{"formula": "wurtzite-structured Al0.75Sc0.25N(0001) thin film with zirconium-terminated ZrB2(0001) top and bottom electrodes shorted together", "case": "abrupt-interface single-domain slab with 8 cation planes, minority cations forming ordered zigzag chains, film lattice imposed in plane on AlB2-type ZrB2", "xc": "LDA on r²SCAN+rVV10 geometries", "remark": "the same calculation in r2SCAN+rVV10 missed its lab check; carriers spilled into the film in r2SCAN+rVV10, so barriers and fields reflect a pinned band edge, not the interface; includes any change in the interface's bonding", "change in the electron barrier on polarization switching (pointing away from the electrode minus toward it) [eV]": -1.73}
{"formula": "shorted FeCAP made of (001)-oriented Pca21 Hf0.5Zr0.5O2 and (111)-oriented, titanium-terminated TiN electrodes", "case": "8 cation planes thick, ordered alloy, rock-salt TiN strained to fit the film, abrupt single-domain model, polarization counted from cubic fluorite, with 1/2 O removed for each outermost cation at its top interface, at the bottom electrode", "xc": "LDA on r²SCAN+rVV10 geometries", "remark": "the same calculation in r2SCAN+rVV10 missed its lab check; includes any change in the interface's bonding", "change in the electron barrier on polarization switching (pointing away from the electrode minus toward it) [eV]": 0.26}
{"formula": "short-circuited Re(0001)/wurtzite Al0.67Sc0.33N(0001)/Re(0001) capacitor", "case": "8 cation layers thick, ordered alloy with zigzag minority-cation chains, hcp Re strained to match the film, single domain, abrupt interfaces", "xc": "r²SCAN+rVV10", "remark": "this method missed its lab check; includes any change in the interface's bonding", "change in the electron barrier on polarization switching (pointing away from the electrode minus toward it) [eV]": -0.10, "change in the electron barrier on polarization switching (pointing away from the electrode minus toward it, scaled to a thick film) [eV]": -0.09, "effective screening length [Å]": -0.004}
{"formula": "capacitor at V = 0 (film: wurtzite AlN (0001), both electrodes: TaC (111) with C termination)", "case": "thickness 8 cation planes, B1-TaC strained in plane to the ferroelectric, atomically sharp interfaces, monodomain", "xc": "PBEsol with a finer k-mesh on r²SCAN+rVV10 geometries", "remark": "the same calculation in r2SCAN+rVV10 missed its lab check; includes any change in the interface's bonding", "change in the electron barrier on polarization switching (pointing away from the electrode minus toward it) [eV]": -1.58}
{"formula": "short-circuited Ti(0001)/wurtzite Ga0.67Sc0.33N(0001)/Ti(0001) capacitor", "case": "monodomain ordered-alloy slab of 8 cation planes, minority cations forming zigzag chains, hcp Ti strained to be commensurate with the slab", "xc": "RPBE on r²SCAN+rVV10 geometries", "remark": "the same calculation in r2SCAN+rVV10 missed its lab check; an electrode reconstructed; an interface reacted; includes any change in the interface's bonding", "change in the electron barrier on polarization switching (pointing away from the electrode minus toward it) [eV]": -0.55}
{"formula": "a shorted capacitor of polar (Pca21) Hf0.5Zr0.5O2 (111) between Ru(0001) electrodes", "case": "6 cation planes thick, ordered alloy, hcp Ru strained to fit the film, abrupt single-domain model, polarization counted from cubic fluorite, with 1/4 O added for each outermost cation at its top interface, at the bottom electrode", "xc": "PBEsol on r²SCAN+rVV10 geometries", "remark": "the same calculation in r2SCAN+rVV10 missed its lab check; includes any change in the interface's bonding", "change in the electron barrier on polarization switching (pointing away from the electrode minus toward it) [eV]": -0.17}
{"formula": "(0001)-oriented wurtzite AlN between shorted (001)-oriented aluminum electrodes", "case": "8 cation layers thick, fcc Al strained to match the film, abrupt interfaces, single domain", "xc": "PBEsol on r²SCAN+rVV10 geometries", "remark": "the same calculation in r2SCAN+rVV10 missed its lab check; an electrode reconstructed; includes any change in the interface's bonding", "change in the electron barrier on polarization switching (pointing away from the electrode minus toward it) [eV]": -0.02}
{"formula": "a shorted capacitor of polar (Pca21) Hf0.5Zr0.5O2 (001) between VN(110) electrodes", "case": "8 cation planes thick, ordered alloy, rock-salt VN strained to fit the film, single domain, polarization counted from cubic fluorite", "xc": "PBEsol with a finer k-mesh on r²SCAN+rVV10 geometries", "remark": "the same calculation in r2SCAN+rVV10 missed its lab check; the electrode is strained by up to 6.4%; an electrode reconstructed; an interface reacted; includes any change in the interface's bonding", "change in the electron barrier on polarization switching (pointing away from the electrode minus toward it) [eV]": 0.28}
{"formula": "a shorted capacitor of wurtzite ZnO (0001) between Pt(111) electrodes", "case": "8 cation planes thick, fcc Pt strained to fit the film, abrupt single-domain model", "xc": "RPBE on r²SCAN+rVV10 geometries", "remark": "the same calculation in r2SCAN+rVV10 missed its lab check; carriers spilled into the film in r2SCAN+rVV10, so barriers and fields reflect a pinned band edge, not the interface; includes any change in the interface's bonding", "change in the electron barrier on polarization switching (pointing away from the electrode minus toward it) [eV]": -0.60}
{"formula": "tetragonal P4mm BaTiO3(001) slab between two TiC(001) contacts held at the same potential", "case": "16 cation planes thick, ending in TiO2 below and BaO above, rock-salt TiC strained to fit the film, abrupt single-domain model, at the top electrode", "xc": "RPBE on r²SCAN+rVV10 geometries", "remark": "the same calculation in r2SCAN+rVV10 missed its lab check; the electrode is strained by up to 8.2%; a band edge may be pinned at the Fermi level; sensitive to the k-mesh; carriers spilled into the film in r2SCAN+rVV10, so barriers and fields reflect a pinned band edge, not the interface; includes any change in the interface's bonding", "change in the electron barrier on polarization switching (pointing away from the electrode minus toward it) [eV]": -0.40}
{"formula": "shorted FeCAP made of (111)-oriented Pca21 Hf0.5Zr0.5O2 and (0001)-oriented, tungsten-terminated WN electrodes", "case": "6-cation-layer film, cation-ordered, WN electrodes (NiAs structure) strained to the film's lattice, monodomain, sharp interfaces, polarization referenced to the cubic fluorite phase", "xc": "TASK on r²SCAN+rVV10 geometries", "remark": "the same calculation in r2SCAN+rVV10 missed its lab check; includes any change in the interface's bonding", "change in the electron barrier on polarization switching (pointing away from the electrode minus toward it) [eV]": -0.67}
{"formula": "short-circuited SrRuO3/BaTiO3/SrRuO3 (001) capacitor with a tetragonal P4mm film and SrO-terminated electrodes", "case": "17 cation planes thick, ending in TiO2, cubic perovskite SrRuO3 strained to fit the film, abrupt single-domain model, with Zr in place of all the outermost cations at its top interface, at the bottom electrode", "xc": "r²SCAN+rVV10", "remark": "this method missed its lab check; a band edge is near the Fermi level in r2SCAN+rVV10, so carriers may spill into the film; includes any change in the interface's bonding", "change in the electron barrier on polarization switching (pointing away from the electrode minus toward it) [eV]": 0.94, "change in the electron barrier on polarization switching (pointing away from the electrode minus toward it, scaled to a thick film) [eV]": 1.21, "effective screening length [Å]": 0.156}
{"formula": "(0001)-oriented wurtzite Al0.67Sc0.33N between shorted (111)-oriented platinum electrodes", "case": "8 cation planes thick, ordered alloy with zigzag chains of the rarer cation, at +1% biaxial strain, fcc Pt strained to fit the film, abrupt single-domain model", "xc": "TASK on r²SCAN+rVV10 geometries", "remark": "the same calculation in r2SCAN+rVV10 missed its lab check; includes any change in the interface's bonding", "change in the electron barrier on polarization switching (pointing away from the electrode minus toward it) [eV]": -0.22}
{"formula": "a shorted capacitor of wurtzite ZnO (0001) between Si-ended NiSi2(111) electrodes", "case": "8 cation planes thick, fluorite-type NiSi2 strained to fit the film, abrupt single-domain model", "xc": "PBEsol with a finer k-mesh on r²SCAN+rVV10 geometries", "remark": "the same calculation in r2SCAN+rVV10 missed its lab check; carriers spilled into the film in r2SCAN+rVV10, so barriers and fields reflect a pinned band edge, not the interface; includes any change in the interface's bonding", "change in the electron barrier on polarization switching (pointing away from the electrode minus toward it) [eV]": -0.47}
{"formula": "capacitor at V = 0 (film: wurtzite Al0.67Sc0.33N (0001), both electrodes: TiN (111) with Ti termination)", "case": "8 cation planes thick, ordered alloy with zigzag chains of the rarer cation, rock-salt TiN strained to fit the film, abrupt single-domain model, with 2/3 N added for each outermost cation at its top interface, at the top electrode", "xc": "LDA on r²SCAN+rVV10 geometries", "remark": "the same calculation in r2SCAN+rVV10 missed its lab check; the electrode is strained by up to 5.6%; an electrode reconstructed; includes any change in the interface's bonding", "change in the electron barrier on polarization switching (pointing away from the electrode minus toward it) [eV]": 0.18}
{"formula": "a shorted capacitor of polar (Pca21) Hf0.5Zr0.5O2 (001) between W(110) electrodes", "case": "8 cation planes thick, ordered alloy, bcc W strained to fit the film, abrupt single-domain model, polarization counted from cubic fluorite, with 1 O removed for each outermost cation at its top interface, at the top electrode", "xc": "LDA on r²SCAN+rVV10 geometries", "remark": "the same calculation in r2SCAN+rVV10 missed its lab check; includes any change in the interface's bonding", "change in the electron barrier on polarization switching (pointing away from the electrode minus toward it) [eV]": 0.86}
{"formula": "short-circuited Ru(0001)/wurtzite AlN(0001)/Ru(0001) capacitor", "case": "6 cation planes thick, hcp Ru strained to fit the film, abrupt single-domain model", "xc": "RPBE on r²SCAN+rVV10 geometries", "remark": "the same calculation in r2SCAN+rVV10 missed its lab check; the film is so thin that its interfaces distort its middle; sensitive to the k-mesh; includes any change in the interface's bonding", "change in the electron barrier on polarization switching (pointing away from the electrode minus toward it) [eV]": -0.18}
{"formula": "a shorted capacitor of wurtzite AlN (0001) between Ti-ended TiN(111) electrodes", "case": "16 cation planes thick, rock-salt TiN strained to fit the film, abrupt single-domain model", "xc": "spin-polarized r²SCAN+rVV10 on geometries relaxed without spin", "remark": "the same calculation in r2SCAN+rVV10 missed its lab check; sensitive to spin; includes any change in the interface's bonding", "change in the electron barrier on polarization switching (pointing away from the electrode minus toward it) [eV]": -0.20}
{"formula": "a shorted capacitor of polar (Pca21) HfO2 (111) between Si-ended NiSi2(111) electrodes", "case": "6 cation planes thick, fluorite-type NiSi2 strained to fit the film, abrupt single-domain model, polarization counted from cubic fluorite", "xc": "PBEsol with a finer k-mesh on r²SCAN+rVV10 geometries", "remark": "the same calculation in r2SCAN+rVV10 missed its lab check; the electrode is strained by up to 6.5%; includes any change in the interface's bonding", "change in the electron barrier on polarization switching (pointing away from the electrode minus toward it) [eV]": -0.40}
{"formula": "short-circuited LaNiO3(001)/wurtzite AlN(0001)/LaNiO3(001) capacitor with LaO-terminated electrodes", "case": "single-domain ferroelectric 8 cation planes thick, misfit taken up by straining cubic perovskite LaNiO3, abrupt interfaces", "xc": "PBEsol with a finer k-mesh on r²SCAN+rVV10 geometries", "remark": "the same calculation in r2SCAN+rVV10 missed its lab check; an electrode reconstructed; a band edge is near the Fermi level in r2SCAN+rVV10, so carriers may spill into the film; includes any change in the interface's bonding", "change in the electron barrier on polarization switching (pointing away from the electrode minus toward it) [eV]": 3.99}
{"formula": "a shorted capacitor of wurtzite AlN (0001) between Cu(111) electrodes", "case": "8 cation planes thick, fcc Cu strained to fit the film, abrupt single-domain model", "xc": "PBEsol with a finer k-mesh on r²SCAN+rVV10 geometries", "remark": "the same calculation in r2SCAN+rVV10 missed its lab check; includes any change in the interface's bonding", "change in the electron barrier on polarization switching (pointing away from the electrode minus toward it) [eV]": 0.40}
{"formula": "short-circuited SrRuO3/PbTiO3/SrRuO3 (001) capacitor with a tetragonal P4mm film and SrO-terminated electrodes", "case": "17 cation planes thick, ending in TiO2, cubic perovskite SrRuO3 strained to fit the film, abrupt single-domain model, with Hf in place of all the outermost cations at its top interface, at the bottom electrode", "xc": "spin-polarized r²SCAN+rVV10 on geometries relaxed without spin", "remark": "the same calculation in r2SCAN+rVV10 missed its lab check; sensitive to spin; a band edge is near the Fermi level in r2SCAN+rVV10, so carriers may spill into the film; carriers spilled into the film in r2SCAN+rVV10, so barriers and fields reflect a pinned band edge, not the interface; includes any change in the interface's bonding", "change in the electron barrier on polarization switching (pointing away from the electrode minus toward it) [eV]": 1.78}
{"formula": "a shorted capacitor of tetragonal (P4mm) BaTiO3 (001) between Pt(001) electrodes", "case": "25 cation planes thick, ending in TiO2, fcc Pt strained to fit the film, abrupt single-domain model", "xc": "LDA on r²SCAN+rVV10 geometries", "remark": "the same calculation in r2SCAN+rVV10 missed its lab check; carriers spilled into the film in r2SCAN+rVV10, so barriers and fields reflect a pinned band edge, not the interface; includes any change in the interface's bonding", "change in the electron barrier on polarization switching (pointing away from the electrode minus toward it) [eV]": 0.48}
{"formula": "wurtzite-structured Al0.67Sc0.33N(0001) thin film with nitrogen-terminated WN(0001) top and bottom electrodes shorted together", "case": "abrupt-interface single-domain slab with 8 cation planes, minority cations forming ordered zigzag chains, film lattice imposed in plane on NiAs-type WN", "xc": "r²SCAN+rVV10", "remark": "this method missed its lab check; an electrode reconstructed; a band edge is near the Fermi level in r2SCAN+rVV10, so carriers may spill into the film; includes any change in the interface's bonding", "change in the electron barrier on polarization switching (pointing away from the electrode minus toward it) [eV]": -0.39, "change in the electron barrier on polarization switching (pointing away from the electrode minus toward it, scaled to a thick film) [eV]": -0.37, "effective screening length [Å]": -0.016}
{"formula": "polar Pca2_1 Hf0.5Zr0.5O2(001) slab between the (110) faces of two molybdenum electrodes shorted together", "case": "8 cation planes thick, ordered alloy, bcc Mo strained to fit the film, abrupt single-domain model, polarization counted from cubic fluorite, with 1/2 F added for each outermost cation at its top interface, at the bottom electrode", "xc": "LDA on r²SCAN+rVV10 geometries", "remark": "the same calculation in r2SCAN+rVV10 missed its lab check; includes any change in the interface's bonding", "change in the electron barrier on polarization switching (pointing away from the electrode minus toward it) [eV]": 0.13}
{"formula": "polar o-phase (Pca21) Hf0.5Zr0.5O2(001) capacitor with SrO-terminated SrVO3(001) top and bottom electrodes shorted together", "case": "8 cation planes thick, ordered alloy, cubic perovskite SrVO3 strained to fit the film, abrupt single-domain model, polarization counted from cubic fluorite", "xc": "PBEsol with a finer k-mesh on r²SCAN+rVV10 geometries", "remark": "the same calculation in r2SCAN+rVV10 missed its lab check; the electrode is strained by up to 6.8%; sensitive to spin; includes any change in the interface's bonding", "change in the electron barrier on polarization switching (pointing away from the electrode minus toward it) [eV]": -0.37}
{"formula": "polar o-phase (Pca21) ZrO2(001) capacitor with NiO2-terminated LaNiO3(001) top and bottom electrodes shorted together", "case": "8 cation planes thick, cubic perovskite LaNiO3 strained to fit the film, abrupt single-domain model, polarization counted from cubic fluorite", "xc": "RPBE on r²SCAN+rVV10 geometries", "remark": "the same calculation in r2SCAN+rVV10 missed its lab check; the electrode is strained by up to 5.7%; an electrode reconstructed; carriers spilled into the film in r2SCAN+rVV10, so barriers and fields reflect a pinned band edge, not the interface; includes any change in the interface's bonding", "change in the electron barrier on polarization switching (pointing away from the electrode minus toward it) [eV]": 0.27}
{"formula": "T-phase (P4mm) PbTiO3 (001) layer between two grounded Pt (001) contacts", "case": "16 cation planes thick, ending in TiO2 below and PbO above, fcc Pt strained to fit the film, abrupt single-domain model, at the bottom electrode", "xc": "r²SCAN+rVV10", "remark": "this method missed its lab check; a band edge is near the Fermi level in r2SCAN+rVV10, so carriers may spill into the film; includes any change in the interface's bonding", "change in the electron barrier on polarization switching (pointing away from the electrode minus toward it) [eV]": 0.91, "change in the electron barrier on polarization switching (pointing away from the electrode minus toward it, scaled to a thick film) [eV]": 1.02, "effective screening length [Å]": 0.049}
{"formula": "tetragonal P4mm BaTiO3(001) slab between two Co-terminated CoAl(001) contacts held at the same potential", "case": "16 cation planes thick, ending in TiO2 below and BaO above, CsCl-type CoAl strained to fit the film, abrupt single-domain model, at the top electrode", "xc": "RPBE on r²SCAN+rVV10 geometries", "remark": "the same calculation in r2SCAN+rVV10 missed its lab check; carriers spilled into the film in r2SCAN+rVV10, so barriers and fields reflect a pinned band edge, not the interface; sensitive to spin; includes any change in the interface's bonding", "change in the electron barrier on polarization switching (pointing away from the electrode minus toward it) [eV]": 0.62}
{"formula": "polar Pca2_1 HfO2(001) slab between the (111) faces of two gold electrodes shorted together", "case": "8 cation layers thick, fcc Au strained to match the film, abrupt interfaces, single domain, polarization referenced to cubic fluorite", "xc": "r²SCAN+rVV10", "remark": "this method missed its lab check; an electrode reconstructed; includes any change in the interface's bonding", "change in the electron barrier on polarization switching (pointing away from the electrode minus toward it) [eV]": -0.03, "change in the electron barrier on polarization switching (pointing away from the electrode minus toward it, scaled to a thick film) [eV]": -0.03, "effective screening length [Å]": -0.002}
{"formula": "shorted MFM stack of IrAl(110)/o-Hf0.5Zr0.5O2(001) (Pca21)/IrAl(110)", "case": "8-cation-layer film, cation-ordered, IrAl electrodes (CsCl structure) strained to the film's lattice, monodomain, sharp interfaces, polarization referenced to the cubic fluorite phase", "xc": "TASK on r²SCAN+rVV10 geometries", "remark": "the same calculation in r2SCAN+rVV10 missed its lab check; includes any change in the interface's bonding", "change in the electron barrier on polarization switching (pointing away from the electrode minus toward it) [eV]": 0.00}
{"formula": "tetragonal P4mm PbTiO3(001) slab between two Co-terminated CoAl(001) contacts held at the same potential", "case": "17-cation-layer film, PbO termination, CsCl-structured CoAl strained to the film lattice, abrupt monodomain model", "xc": "PBEsol on r²SCAN+rVV10 geometries", "remark": "the same calculation in r2SCAN+rVV10 missed its lab check; sensitive to spin; carriers spilled into the film in r2SCAN+rVV10, so barriers and fields reflect a pinned band edge, not the interface; includes any change in the interface's bonding", "change in the electron barrier on polarization switching (pointing away from the electrode minus toward it) [eV]": 0.73}